Calculated properties

Formula  System  Functional  Remark  Result
amorphous indium gallium zinc oxide with an atomic ratio of In:Ga:Zn = 4:1:1  14 O atoms (those within 4 Å of the defect) at an O vacancy holding one H (charge +1; as H on metal; the missing O was bonded to 2 In, 1 Ga and 1 Zn; nearest metals In at 2.1 Å, Ga at 2.1 Å, In at 2.2 Å, Zn at 2.4 Å and Zn at 3.4 Å)  r²SCAN  not checked against measurements; a learned potential made the glass; without the cell's charged background, about 0.2 eV higher per unit of positive charge  mean O 1s binding energy shift in the initial-state approximation, relative to the same atoms without the defect 0.27 eV
low-density non-crystalline InGaZnO4 (mass density 5.24 g/cm³)  11 non-hydroxyl O atoms (those within 4 Å of the defect) at interstitial H (charge -1; as a hydroxyl; nearest metals Ga at 2.4 Å, Zn at 2.8 Å, In at 2.9 Å, Ga at 3.0 Å and Ga at 3.2 Å)  r²SCAN  not checked against measurements; a learned potential made the glass; it may ionize in a larger cell; metals trap two of the electrons, and in HSE06 such forms are almost never as stable as charge +1; includes a lasting rearrangement of the glass; without the cell's charged background, about 0.2 eV higher per unit of positive charge  mean O 1s binding energy shift in the initial-state approximation, relative to the same atoms without the defect -0.09 eV
HfO2 (monoclinic, (001) orientation) between TiN(111) electrode layers  model's 5 O atoms bonded to two Hf and one Ti in the monoclinic HfO2(001) in a stack  PBEsol on r2SCAN geometries  atoms' shifts narrowly missed their lab check; one small model of the interface; the shift's zero is unsure by a few tenths of an eV  mean initial-state O 1s binding energy relative to its average 3 to 5.5 Å from the metal electrode in (001)-oriented monoclinic HfO2 -0.29 eV; lowest initial-state O 1s XPS chemical shift, referenced to the average peak position in monoclinic HfO2(001) between 3 and 5.5 Å from the metal -0.49 eV; maximum O 1s BE shift without core-hole screening, w.r.t. the mean for the region of m-HfO2(001) lying 3 to 5.5 Å from the metal -0.15 eV
amorphous indium gallium zinc oxide with an atomic ratio of In:Ga:Zn = 5:1:3  9 O atoms (those within 4 Å of the defect) at interstitial H (charge -1; as H on metal; nearest metals Zn at 1.6 Å, Zn at 1.7 Å, Zn at 2.9 Å, In at 2.9 Å and Ga at 3.0 Å)  r²SCAN  not checked against measurements; a learned potential made the glass; usually not the lowest form at this charge; without the cell's charged background, about 0.2 eV higher per unit of positive charge  mean O 1s binding energy shift in the initial-state approximation, relative to the same atoms without the defect -0.12 eV
amorphous-phase In2O3  10 O atoms (those within 4 Å of the defect) at an O vacancy (charge +2; the missing O was bonded to 4 In; nearest metals In at 2.1 Å, In at 2.2 Å, In at 2.9 Å, In at 3.0 Å and In at 3.9 Å)  r²SCAN  not checked against measurements; a learned potential made the glass; without the cell's charged background, about 0.2 eV higher per unit of positive charge  mean O 1s binding energy shift in the initial-state approximation, relative to the same atoms without the defect 0.17 eV
amorphous In-Ga-Zn oxide (In:Ga:Zn = 1:1:2)  16 O atoms (those within 4 Å of the defect) at an O vacancy holding two H (charge 0; as two H on metals; the missing O was bonded to 1 In and 3 Zn; nearest metals Zn at 1.8 Å, In at 2.1 Å, Zn at 2.1 Å, Zn at 2.6 Å and Zn at 3.5 Å)  r²SCAN  not checked against measurements; a learned potential made the glass  mean O 1s binding energy shift in the initial-state approximation, relative to the same atoms without the defect 0.08 eV
amorphous indium gallium zinc oxide with an atomic ratio of In:Ga:Zn = 1:1:4  12 O atoms (those within 4 Å of the defect) at an O vacancy (charge +2; the missing O was bonded to 1 In, 1 Ga and 2 Zn; nearest metals Zn at 1.7 Å, Zn at 2.1 Å, Ga at 2.3 Å, In at 2.7 Å and Zn at 3.1 Å)  r²SCAN  not checked against measurements; a learned potential made the glass; without the cell's charged background, about 0.2 eV higher per unit of positive charge  mean O 1s binding energy shift in the initial-state approximation, relative to the same atoms without the defect 0.30 eV
Hf0.5Zr0.5O2/SiO2 on a (001)-oriented silicon substrate  model's 3 O atoms bonded to one Si and one Zr in the amorphous SiO2 on the channel's lower face in a stack  PBEsol on HSE06 geometries  atoms' shifts narrowly missed their lab check; one small model of the interface; includes this model's interface dipole  mean O 1s core-electron binding energy (CEBE) shift in the initial-state picture, relative to the mean CEBE inside the amorphous SiO2 atop the channel -0.69 eV; minimum O 1s core-level binding-energy shift (initial-state approximation, referenced to the mean inside the amorphous SiO2 layer on the upper face of the channel) -0.73 eV; maximum initial-state contribution to the O 1s chemical shift with respect to the interior average of the amorphous SiO2 on the channel's upper surface -0.66 eV
(0001) GaN capped with HfO2  model's 11 O atoms bonded to two Hf and one Ga in the amorphous HfO2 in a stack  PBEsol on HSE06 geometries  atoms' shifts narrowly missed their lab check; one small model of the interface  avg. initial-state O 1s CLS vs. mean BE in the a-HfO2 interior 0.21 eV; minimum O 1s binding-energy shift in the initial-state approximation, referenced to the mean line inside the amorphous HfO2 layer -0.37 eV; maximum initial-state O 1s core-level shift relative to the mean line inside the amorphous HfO2 0.61 eV
amorphous indium zinc oxide with an atomic In:Zn ratio of 1:5  12 non-hydroxyl O atoms (those within 4 Å of the defect) at interstitial H (charge +1; as a hydroxyl; nearest metals Zn at 2.3 Å, Zn at 2.4 Å, Zn at 2.4 Å, Zn at 2.5 Å and Zn at 2.9 Å)  r²SCAN  not checked against measurements; a learned potential made the glass; includes a lasting rearrangement of the glass; without the cell's charged background, about 0.2 eV higher per unit of positive charge  mean O 1s binding energy shift in the initial-state approximation, relative to the same atoms without the defect -0.14 eV
amorphous gallium zinc oxide with an atomic Ga:Zn ratio of 5:1  12 O atoms (those within 4 Å of the defect) at interstitial H (charge -1; as H on metal; nearest metals Zn at 1.7 Å, Ga at 1.7 Å, Zn at 3.1 Å, Ga at 3.2 Å and Zn at 3.2 Å)  r²SCAN  not checked against measurements; a learned potential made the glass; usually not the lowest form at this charge; includes a lasting rearrangement of the glass; without the cell's charged background, about 0.2 eV higher per unit of positive charge  mean O 1s binding energy shift in the initial-state approximation, relative to the same atoms without the defect -0.19 eV
amorphous indium gallium zinc oxide with an atomic ratio of In:Ga:Zn = 10:1:1  14 O atoms (those within 4 Å of the defect) at an O vacancy (charge +2; the missing O was bonded to 2 In and 1 Ga; nearest metals In at 2.0 Å, In at 2.2 Å, Ga at 2.3 Å, In at 3.6 Å and Zn at 3.8 Å)  r²SCAN  not checked against measurements; a learned potential made the glass; includes a lasting rearrangement of the glass; without the cell's charged background, about 0.2 eV higher per unit of positive charge  mean O 1s binding energy shift in the initial-state approximation, relative to the same atoms without the defect 0.12 eV
amorphous In-Ga-Zn oxide (In:Ga:Zn = 3:1:1)  13 O atoms (those within 4 Å of the defect) at an O vacancy (charge +2; the missing O was bonded to 2 In and 2 Zn; nearest metals Zn at 2.2 Å, Zn at 2.7 Å, In at 2.9 Å, Ga at 3.1 Å and Ga at 3.1 Å)  r²SCAN  not checked against measurements; a learned potential made the glass; without the cell's charged background, about 0.2 eV higher per unit of positive charge  mean O 1s binding energy shift in the initial-state approximation, relative to the same atoms without the defect 0.13 eV
amorphous indium gallium zinc oxide with an atomic ratio of In:Ga:Zn = 1:4:1  12 O atoms (those within 4 Å of the defect) at interstitial H (charge -1; as H on metal; nearest metals Ga at 1.6 Å, Ga at 2.5 Å, In at 2.7 Å, Ga at 2.9 Å and Ga at 3.4 Å)  r²SCAN  not checked against measurements; a learned potential made the glass; usually not the lowest form at this charge; without the cell's charged background, about 0.2 eV higher per unit of positive charge  mean O 1s binding energy shift in the initial-state approximation, relative to the same atoms without the defect -0.14 eV
amorphous indium gallium oxide with an atomic In:Ga ratio of 3:1  11 non-hydroxyl O atoms (those within 4 Å of the defect) at interstitial H (charge -1; as a hydroxyl; nearest metals In at 2.7 Å, In at 2.7 Å, In at 2.7 Å, In at 2.8 Å and In at 2.9 Å)  r²SCAN  not checked against measurements; a learned potential made the glass; it may ionize in a larger cell; metals trap two of the electrons, and in HSE06 such forms are almost never as stable as charge +1; without the cell's charged background, about 0.2 eV higher per unit of positive charge  mean O 1s binding energy shift in the initial-state approximation, relative to the same atoms without the defect 0.02 eV
amorphous In-Ga-Zn oxide (In:Ga:Zn = 3:1:2)  12 O atoms (those within 4 Å of the defect) at an O vacancy (charge 0; the missing O was bonded to 2 In and 1 Ga; nearest metals In at 1.5 Å, In at 1.6 Å, Ga at 2.9 Å, Ga at 3.1 Å and In at 3.4 Å)  r²SCAN  not checked against measurements; a learned potential made the glass; it may ionize in a larger cell; includes a lasting rearrangement of the glass  mean O 1s binding energy shift in the initial-state approximation, relative to the same atoms without the defect -0.22 eV
amorphous In-Zn oxide (In:Zn = 1:2)  11 O atoms (those within 4 Å of the defect) at interstitial H (charge -1; as H on metal; nearest metals Zn at 1.7 Å, Zn at 1.7 Å, Zn at 1.8 Å, Zn at 2.8 Å and In at 3.2 Å)  r²SCAN  not checked against measurements; a learned potential made the glass; it may ionize in a larger cell; usually not the lowest form at this charge; without the cell's charged background, about 0.2 eV higher per unit of positive charge  mean O 1s binding energy shift in the initial-state approximation, relative to the same atoms without the defect -0.22 eV
amorphous Al2O3 on amorphous In3GaZn2O8  model's 10 O atoms bonded to four Al in the amorphous Al2O3 in a stack  PBEsol on HSE06 geometries  atoms' shifts narrowly missed their lab check; one small model of the interface; includes this model's interface dipole  avg. initial-state O 1s CLS vs. mean BE in the a-In3GaZn2O8 interior -0.16 eV; minimum O 1s binding-energy shift in the initial-state approximation, referenced to the mean line inside the amorphous In3GaZn2O8 layer -0.52 eV; maximum initial-state O 1s core-level shift relative to the mean line inside the amorphous In3GaZn2O8 0.56 eV
amorphous indium gallium zinc oxide with an atomic ratio of In:Ga:Zn = 2:1:2  12 non-hydroxyl O atoms (those within 4 Å of the defect) at interstitial H (charge +1; as a hydroxyl; nearest metals Zn at 2.5 Å, Zn at 2.6 Å, In at 2.8 Å, Zn at 2.9 Å and Zn at 3.0 Å)  r²SCAN  not checked against measurements; a learned potential made the glass; without the cell's charged background, about 0.2 eV higher per unit of positive charge  mean O 1s binding energy shift in the initial-state approximation, relative to the same atoms without the defect 0.10 eV
orthorhombic Hf0.5Zr0.5O2 between W(001) electrodes with 6.0 more O per nm²  model's 7 O atoms bonded to two Hf and one W in the orthorhombic Hf0.5Zr0.5O2 in a stack  PBEsol on r2SCAN geometries  atoms' shifts narrowly missed their lab check; one small model of the interface; the stack has a lower, rebuilt form; the shift's zero is unsure by a few tenths of an eV  mean initial-state O 1s binding-energy shift (relative to the mean line 3 to 5.5 Å from the metal in the orthorhombic Hf0.5Zr0.5O2) -0.05 eV; lowest initial-state O 1s binding-energy shift (relative to the mean line 3 to 5.5 Å from the metal in the orthorhombic Hf0.5Zr0.5O2) -0.19 eV; highest initial-state O 1s binding-energy shift (relative to the mean line 3 to 5.5 Å from the metal in the orthorhombic Hf0.5Zr0.5O2) 0.04 eV
amorphous indium gallium oxide with an atomic In:Ga ratio of 2:1  12 O atoms (those within 4 Å of the defect) at an O vacancy (charge +2; the missing O was bonded to 3 In and 1 Ga; nearest metals Ga at 2.1 Å, In at 2.2 Å, In at 2.6 Å, In at 2.6 Å and Ga at 3.3 Å)  r²SCAN  not checked against measurements; a learned potential made the glass; without the cell's charged background, about 0.2 eV higher per unit of positive charge  mean O 1s binding energy shift in the initial-state approximation, relative to the same atoms without the defect 0.30 eV
SiO2 on InGaZnO4 (both amorphous)  model's 6 O atoms bonded to two In and one Si in the amorphous SiO2 in a stack  PBEsol on HSE06 geometries  atoms' shifts narrowly missed their lab check; one small model of the interface; includes this model's interface dipole  avg. initial-state O 1s CLS vs. mean BE in the a-InGaZnO4 interior -0.13 eV; minimum O 1s binding-energy shift in the initial-state approximation, referenced to the mean line inside the amorphous InGaZnO4 layer -0.79 eV; maximum initial-state O 1s core-level shift relative to the mean line inside the amorphous InGaZnO4 0.40 eV
non-crystalline Ta2O5 confined between the (001) faces of two TiN electrodes  model's 22 O atoms bonded to two Ta and one Ti in the amorphous Ta2O5 in a stack  PBEsol on r2SCAN geometries  atoms' shifts narrowly missed their lab check; one small model of the interface; the shift's zero is unsure by a few tenths of an eV  average initial-state O 1s chemical shift referenced to the mean peak position in amorphous Ta2O5 between 3 and 5.5 Å from the metal 0.24 eV; minimum O 1s initial-state CLS with respect to the average line position 3–5.5 Å from the metal in a-Ta2O5 -0.16 eV; maximum O 1s initial-state CLS with respect to the average line position 3–5.5 Å from the metal in a-Ta2O5 0.78 eV
amorphous indium gallium oxide with an atomic In:Ga ratio of 1:1  11 O atoms (those within 4 Å of the defect) at interstitial H (charge -1; as H on metal; nearest metals Ga at 1.6 Å, In at 1.9 Å, Ga at 2.7 Å, In at 2.9 Å and Ga at 3.0 Å)  r²SCAN  not checked against measurements; a learned potential made the glass; usually not the lowest form at this charge; without the cell's charged background, about 0.2 eV higher per unit of positive charge  mean O 1s binding energy shift in the initial-state approximation, relative to the same atoms without the defect -0.09 eV
HfO2 on InGaZnO4 (both amorphous)  model's 2 O atoms bonded to three Hf and one In in the amorphous HfO2 in a stack  PBEsol on HSE06 geometries  atoms' shifts narrowly missed their lab check; one small model of the interface; the band offset between the layers probably has the wrong sign  avg. initial-state O 1s CLS vs. mean BE in the a-InGaZnO4 interior -0.18 eV; minimum O 1s binding-energy shift in the initial-state approximation, referenced to the mean line inside the amorphous InGaZnO4 layer -0.35 eV; maximum initial-state O 1s core-level shift relative to the mean line inside the amorphous InGaZnO4 -0.02 eV
amorphous indium gallium zinc oxide with an atomic ratio of In:Ga:Zn = 3:2:1  11 non-hydroxyl O atoms (those within 4 Å of the defect) at interstitial H (charge -1; as a hydroxyl; nearest metals Ga at 2.4 Å, In at 2.8 Å, In at 2.9 Å, In at 3.1 Å and Ga at 3.1 Å)  r²SCAN  not checked against measurements; a learned potential made the glass; metals trap two of the electrons, and in HSE06 such forms are almost never as stable as charge +1; includes a lasting rearrangement of the glass; without the cell's charged background, about 0.2 eV higher per unit of positive charge  mean O 1s binding energy shift in the initial-state approximation, relative to the same atoms without the defect -0.16 eV
amorphous indium gallium zinc oxide with an atomic ratio of In:Ga:Zn = 4:2:3  12 non-hydroxyl O atoms (those within 4 Å of the defect) at interstitial H (charge +1; as a hydroxyl; nearest metals Ga at 2.4 Å, In at 2.7 Å, Ga at 2.8 Å, In at 2.8 Å and In at 2.8 Å)  r²SCAN  not checked against measurements; a learned potential made the glass; without the cell's charged background, about 0.2 eV higher per unit of positive charge  mean O 1s binding energy shift in the initial-state approximation, relative to the same atoms without the defect 0.18 eV
amorphous indium zinc oxide with an atomic In:Zn ratio of 5:1  11 O atoms (those within 4 Å of the defect) at interstitial H (charge -1; as H on metal; nearest metals In at 1.8 Å, In at 2.6 Å, In at 2.7 Å, In at 3.0 Å and In at 3.1 Å)  r²SCAN  not checked against measurements; a learned potential made the glass; usually not the lowest form at this charge; without the cell's charged background, about 0.2 eV higher per unit of positive charge  mean O 1s binding energy shift in the initial-state approximation, relative to the same atoms without the defect -0.13 eV
amorphous indium gallium zinc oxide with an atomic ratio of In:Ga:Zn = 1:3:6  12 O atoms (those within 4 Å of the defect) at an O vacancy (charge +2; the missing O was bonded to 1 In and 2 Zn; nearest metals In at 2.3 Å, Zn at 2.6 Å, Zn at 2.9 Å, Zn at 2.9 Å and Zn at 3.1 Å)  r²SCAN  not checked against measurements; a learned potential made the glass; without the cell's charged background, about 0.2 eV higher per unit of positive charge  mean O 1s binding energy shift in the initial-state approximation, relative to the same atoms without the defect 0.17 eV
amorphous indium gallium zinc oxide with an atomic ratio of In:Ga:Zn = 5:1:6  13 O atoms (those within 4 Å of the defect) at an O vacancy (charge +2; the missing O was bonded to 2 In and 1 Zn; nearest metals Zn at 2.1 Å, In at 2.4 Å, In at 2.4 Å, Zn at 3.0 Å and In at 3.3 Å)  r²SCAN  not checked against measurements; a learned potential made the glass; includes a lasting rearrangement of the glass; without the cell's charged background, about 0.2 eV higher per unit of positive charge  mean O 1s binding energy shift in the initial-state approximation, relative to the same atoms without the defect 0.14 eV